Simulation summary

* amorphous InGaZnO4 with 6.9 OH per nm², surface Zn atom (bonded to 3 O, and to O of the adsorbate; 1.1 Å below the adsorbate-free surface's top heavy atom) beside the adsorbed product of the step O-ZnEt* + H2O → O-Zn(OH)* + C2H6 (earlier: ZnEt2 binds at O-H and loses Et as C2H6), coverage 0.86 per nm²: r²SCAN on r²SCAN+rVV10 geometries (remark: one small patch, and a learned potential made the glass; the surface is metastable, as it has a lower form; the product may have lower forms) Bader charge of Zn (ground state) 1.33 e, Bader charge of Zn (with the core hole, counting its charge) 1.93 e